First-principles data

Q: What does r2SCAN give for Zr2TaTiSi4 (Pm) (1 + 1 superlattice)?
A: The density of states within about 0.4 eV of the Fermi energy is 0.376 states/eV per atom.